Calculations on the Al<sub>Ga</sub>–Li<sub>Ga</sub> center in monoclinic gallia (charge -1, spin 1/2, on the Ga site with 4 O at a mean 1.84 Å and the Ga site with 6 O at a mean 2.00 Å, about C1 symmetry, nucleus: Li with 4 O at 1.83 to 2.05 Å, part of the defect, 2.05 Å from the atom with the most spin) with HSE06 yield an isotropic hyperfine constant a(⁷Li) of -2.54 MHz, a ⁷Li dipolar hyperfine coupling T (A∥ = a<sub>iso</sub> + 2T) of 2.88 MHz, an e²qQ/h for ⁷Li of -0.18 MHz and a Voronoi spin population of the atom of -0.001 electrons.